Mo₃YLiO₈ (P3m1, No. 156) was studied in r²SCAN+U and HSE06 (remark: signs depend on the cell's orientation), where its piezoelectric charge constant (d15) equals -5.4 pC/N, its piezoelectric charge constant (d22) equals 1.2 pC/N, its piezoelectric charge constant (d31) equals -0.4 pC/N and its piezoelectric charge constant (d33) equals 1.7 pC/N. Within r²SCAN+rVV10 and r²SCAN, InMgCuTe₃ (Cm, No. 8) (remark: signs depend on the cell's orientation) is found to have a piezoelectric charge constant (d11) of 0.9 pC/N, a piezoelectric charge constant (d12) of -1.1 pC/N, a piezoelectric charge constant (d13) of -0.1 pC/N, a piezoelectric charge constant (d15) of -0.1 pC/N, a piezoelectric charge constant (d24) of 2.2 pC/N and a piezoelectric charge constant (d26) of -3.2 pC/N.